1,3-CHD/Ru(10-11), chd: 1,3-cyclohexadiene / detailed balance with unit sticking on optB88-vdW//rev-vdW-DF2 (remark: the same calculation in rev-vdW-DF2 missed its lab check on binding energies; some starts fell apart, so it may be short-lived) / lg(k_des/s⁻¹) at T = 200 °C -8.4 / lg(k_des/s⁻¹) at T = 300 °C -3.7 / lg(k_des/s⁻¹) at T = 400 °C -0.4
MoF3 on Si-terminated hexagonal MoSi2(10-11) / detailed balance with unit sticking on optB88-vdW//rev-vdW-DF2 (remark: the same calculation in rev-vdW-DF2 missed its lab check on binding energies; the surface itself rearranges; a bond is so stretched that an adsorbate may be little more than its pieces; some starts fell apart, so it may be short-lived) / lg(k_des/s⁻¹) at T = 200 °C -22.8 / lg(k_des/s⁻¹) at T = 300 °C -15.8 / lg(k_des/s⁻¹) at T = 400 °C -10.9